[strained cells' levels (r2SCAN, without spin-orbit coupling)] rhombohedral TlInSeS (space group R3m, no. 160), temperature: 300, bands: hse06, carriers: electrons, doping: 19: conduction-band deformation potential = 1.9 eV
[strained cells' levels (r2SCAN, without spin-orbit coupling)] monoclinic K2InGaSn4 (space group Cc, no. 9), temperature: 900, bands: hse06, carriers: electrons, doping: 19: conduction-band deformation potential = 2.5 eV
[strained cells' levels (r2SCAN, without spin-orbit coupling)] tetragonal Ag2BeGeTe4 (space group I-4, no. 82), temperature: 300, bands: hse06, carriers: electrons, doping: 19: conduction-band deformation potential = 3.6 eV
[strained cells' levels (r2SCAN, without spin-orbit coupling)] marcasite-type OsSb2, temperature: 300, bands: hse06, carriers: electrons, doping: 19: conduction-band deformation potential = 1.8 eV
[strained cells' levels (r2SCAN, without spin-orbit coupling)] tetragonal AgAu2NbTe4 (space group P-42m, no. 111), temperature: 900, bands: hse06, carriers: electrons, doping: 19: conduction-band deformation potential = 1.9 eV
[strained cells' levels (r2SCAN, without spin-orbit coupling)] tetragonal CdZnSb3As (space group P41, no. 76), temperature: 600, bands: hse06, carriers: electrons, doping: 19: conduction-band deformation potential = 1.4 eV
[strained cells' levels (r2SCAN, without spin-orbit coupling)] orthorhombic Ca2BiVO6 (space group Cmc21, no. 36): conduction-band deformation potential = 1.6 eV
[strained cells' levels (r2SCAN, without spin-orbit coupling)] orthorhombic NaGaBiSb3 (space group Pnma, no. 62), temperature: 600, bands: hse06, carriers: electrons, doping: 19: conduction-band deformation potential = 3.2 eV
[strained cells' levels (r2SCAN, without spin-orbit coupling)] 2H-WTe2, temperature: 600, bands: hse06, carriers: electrons, doping: 19: conduction-band deformation potential = 2.1 eV
[strained cells' levels (r2SCAN, without spin-orbit coupling)] orthorhombic HgAs2 (space group Pna21, no. 33), temperature: 900, bands: hse06, carriers: electrons, doping: 19: conduction-band deformation potential = 4.0 eV
[strained cells' levels (r2SCAN, without spin-orbit coupling)] tetragonal MgSb2 (space group I4122, no. 98), temperature: 300, bands: hse06, carriers: electrons, doping: 19: conduction-band deformation potential = 2.0 eV
[strained cells' levels (r2SCAN, without spin-orbit coupling)] tetragonal Ba4PtBi2 (space group I-42d, no. 122), temperature: 600, bands: hse06, carriers: electrons, doping: 19: conduction-band deformation potential = 2.5 eV
[strained cells' levels (r2SCAN, without spin-orbit coupling)] vysotskite (PdS), temperature: 600, bands: hse06, carriers: electrons, doping: 19: conduction-band deformation potential = 2.8 eV
[strained cells' levels (r2SCAN, without spin-orbit coupling)] GeSbSe (space group Pnna), temperature: 600, bands: hse06, carriers: electrons, doping: 19: conduction-band deformation potential = 1.4 eV
[strained cells' levels (r2SCAN, without spin-orbit coupling)] monoclinic AuSbTe (space group C2/c, no. 15), temperature: 600, bands: hse06, carriers: electrons, doping: 19: conduction-band deformation potential = 1.8 eV
[strained cells' levels (r2SCAN, without spin-orbit coupling)] orthorhombic CuPdSe2Cl (space group Pnma, no. 62), temperature: 600, bands: hse06, carriers: electrons, doping: 19: conduction-band deformation potential = 3.4 eV
[strained cells' levels (r2SCAN, without spin-orbit coupling)] orthorhombic PbPtS3 (space group Pnma, no. 62), temperature: 600, bands: hse06, carriers: electrons, doping: 19: conduction-band deformation potential = 1.4 eV
[strained cells' levels (r2SCAN, without spin-orbit coupling)] Ga4SnO8 (space group C2/m): conduction-band deformation potential = 7.4 eV
[strained cells' levels (r2SCAN, without spin-orbit coupling)] monoclinic Ag2PdO3 (space group C2/m, no. 12): conduction-band deformation potential = 2.4 eV
[strained cells' levels (r2SCAN, without spin-orbit coupling)] triclinic YScTe3Se (space group P-1, no. 2), temperature: 600, bands: hse06, carriers: electrons, doping: 19: conduction-band deformation potential = 5.5 eV
[strained cells' levels (r2SCAN, without spin-orbit coupling)] monoclinic CuAs2 (space group P21/c, no. 14), temperature: 600, bands: hse06, carriers: electrons, doping: 19: conduction-band deformation potential = 2.5 eV
[strained cells' levels (r2SCAN, without spin-orbit coupling)] monoclinic CaLa2CeN4 (space group C2/m, no. 12), temperature: 600, bands: hse06, carriers: electrons, doping: 19: conduction-band deformation potential = 4.3 eV
[strained cells' levels (r2SCAN, without spin-orbit coupling)] monoclinic PbGeS2 (space group P21/c, no. 14), temperature: 600, bands: hse06, carriers: electrons, doping: 19: conduction-band deformation potential = 3.6 eV
[strained cells' levels (r2SCAN, without spin-orbit coupling)] rhombohedral Zn2Ga3RhO8 (space group R-3m, no. 166), temperature: 300, bands: hse06, carriers: electrons, doping: 19: conduction-band deformation potential = 7.3 eV
[strained cells' levels (r2SCAN, without spin-orbit coupling)] MgPo (space group P63/mmc), temperature: 900, bands: hse06, carriers: electrons, doping: 19: conduction-band deformation potential = 1.3 eV
[strained cells' levels (r2SCAN, without spin-orbit coupling)] orthorhombic K2CdSn (space group Cmcm, no. 63), temperature: 600, bands: hse06, carriers: electrons, doping: 19: conduction-band deformation potential = 1.8 eV
[strained cells' levels (r2SCAN, without spin-orbit coupling)] full-Heusler Fe2TaAl, temperature: 300, bands: hse06, carriers: electrons, doping: 19: conduction-band deformation potential = 1.7 eV
[strained cells' levels (r2SCAN, without spin-orbit coupling)] rhombohedral Na6LaSb3 (space group R-3m, no. 166): conduction-band deformation potential = 1.3 eV
[strained cells' levels (r2SCAN, without spin-orbit coupling)] hexagonal CaPo (space group P63/mmc, no. 194), temperature: 900, bands: hse06, carriers: electrons, doping: 19: conduction-band deformation potential = 2.5 eV
[strained cells' levels (r2SCAN, without spin-orbit coupling)] monoclinic As2Te2Se (space group P21, no. 4), temperature: 600, bands: hse06, carriers: electrons, doping: 19: conduction-band deformation potential = 1.2 eV
[strained cells' levels (r2SCAN, without spin-orbit coupling)] β-Be3N2, temperature: 300, bands: hse06, carriers: electrons, doping: 19: conduction-band deformation potential = 2.7 eV
[strained cells' levels (r2SCAN, without spin-orbit coupling)] trigonal BaZn2As2 (space group P-3m1, no. 164), temperature: 600, bands: hse06, carriers: electrons, doping: 19: conduction-band deformation potential = 5.4 eV